Calculations on orthorhombic Sr3CaAu4Sb4 [Fmm2] with PET-OMAD-S (machine-learned potential) (remark: doubtful: the cell and its end members may not have kept one structure) yield an energy of mixing from SrAuSb and CaAuSb in the P-6m2 structure of 4.933 meV/atom.